formula & symmetry & case & method & result \\
\hline
Hf$_{4}$PtPd & P4/mmm & - & r2SCAN+SOC & density of states within about 0.4 eV of the Fermi level 0.578 states/eV per atom \\
TaNbN & P$\bar{3}$m1 & - & r2SCAN+D3(BJ) & density of states within about 0.4 eV of the Fermi level 0.428 states/eV per atom \\
Y$_{2}$Rh$_{3}$Ge & R$\bar{3}$m & - & rMS-RPBEl & density of states within about 0.4 eV of the Fermi level 0.524 states/eV per atom \\
ScTiAl6 & P4/mmm & - & DFT (LDA) & density of states within about 0.4 eV of the Fermi level 0.430 states/eV per atom \\
Sr$_{3}$Cu$_{9}$Al$_{2}$ & C2/m & substitutional Fe impurity at the Cu site (4-fold site), 1 of 18 replaced & DFT (r2SCAN) & density of states within about 0.4 eV of the Fermi level 0.429 states/eV per atom; spin polarisation near the Fermi level -3.95 %; largest spin moment on one atom 2.945 μB \\
Pt$_{5}$SSe$_{5}$Te$_{4}$ & P3m1 & substitutional Bi impurity at the Se site (site 2 of 5), 1 of 15 replaced & r2SCAN-L & density of states within about 0.4 eV of the Fermi level 0.308 states/eV per atom \\
Fe$_{11}$Si$_{5}$ & Pm$\bar{3}$m & substitutional Cd impurity at the Fe site (next to 8 Fe), 1 of 22 replaced & DFT (r2SCAN) & density of states within about 0.4 eV of the Fermi level 0.723 states/eV per atom; spin polarisation near the Fermi level -40.76 %; net spin moment of the cell 42.8 μB; largest spin moment on one atom 2.801 μB \\
Co$_{2}$ZrSi$_{2}$ & I4/mmm & substitutional Cd impurity at the Si site, 1 of 10 replaced & hybrid DFT (HSE06) & density of states within about 0.4 eV of the Fermi level 0.311 states/eV per atom \\